DFT results

ZrCu (Pm-3m), no spin
functional: r2SCAN
bulk modulus: 127 GPa
measured: ZrCu (amorphous): bulk modulus = 121.5 GPa (ultrasonic velocity)

Ac2ThO4I2 (I4/mmm)
functional: r2SCAN+rVV10
bulk modulus: 44 GPa

Hf2VN3 (P-3m1)
functional: r2SCAN
bulk modulus: 246 GPa

KBa2Au2Bi (P-3m1)
functional: r2SCAN+rVV10
bulk modulus: 31 GPa

LaNi2B3 (C2/m), no spin
functional: r2SCAN
bulk modulus: 145 GPa

Hf5TaSn2B (Amm2)
functional: r2SCAN
bulk modulus: 140 GPa

ScNbBe2Si2 (P-6m2), no spin
functional: r2SCAN
bulk modulus: 135 GPa

VIr3Ge4 (Pm)
functional: r2SCAN
bulk modulus: 158 GPa

Nb5VSn2 (P-4m2), no spin
functional: PBE
bulk modulus: 162 GPa

BiAl2SbO6 (R3)
functional: r2SCAN+rVV10
bulk modulus: 50 GPa

YReOs (P3m1)
functional: r2SCAN
bulk modulus: 218 GPa

LiScF4 (I41/a)
functional: r2SCAN
bulk modulus: 101 GPa

Dy3Si2O6Cl5 (C2/m)
functional: r2SCAN+rVV10
bulk modulus: 62 GPa

Mg3Hf2Nb2S8 (Cm)
functional: r2SCAN
bulk modulus: 104 GPa

LaIr3B2 (P6/mmm)
functional: PBE
bulk modulus: 233 GPa

TiAg2Au (P4/nmm)
functional: r2SCAN
bulk modulus: 124 GPa

B2O3 (Cm)
functional: r2SCAN+rVV10
bulk modulus: 58 GPa
measured: B2O3 (amorphous): bulk modulus = 13 GPa (adiabatic)

Ti7Mo2Al3 (I4/mmm)
functional: r2SCAN
bulk modulus: 139 GPa

AgO (P21/c)
functional: PBE
bulk modulus: 57 GPa

Gd2Al3Si (R-3m)
functional: r2SCAN
bulk modulus: 87 GPa

Zr2Cd4O (P-3m1)
functional: r2SCAN
bulk modulus: 83 GPa

VMo2Si6 (Fmmm), no spin
functional: r2SCAN
bulk modulus: 207 GPa

V3Re2Ru2Al (R-3m)
functional: r2SCAN
bulk modulus: 274 GPa

KFeP (P4/nmm), no spin
functional: r2SCAN
bulk modulus: 20 GPa

cubic YHO (F-43m)
functional: r2SCAN
bulk modulus: 133 GPa

GdBiCr2O6 (Pmc21)
functional: r2SCAN
bulk modulus: 196 GPa

YNiAlB (Cmcm)
functional: r2SCAN
bulk modulus: 134 GPa

TlTaSe3 (Pnma)
functional: r2SCAN+rVV10
bulk modulus: 36 GPa

Ti(PO4)Cl (P4/nmm)
functional: r2SCAN+rVV10
bulk modulus: 47 GPa

BaHg2 (P6/mmm)
functional: r2SCAN
bulk modulus: 27 GPa

ZrIn3 (I4/mmm)
functional: r2SCAN
bulk modulus: 85 GPa

YScGe2 (Amm2)
functional: r2SCAN
bulk modulus: 90 GPa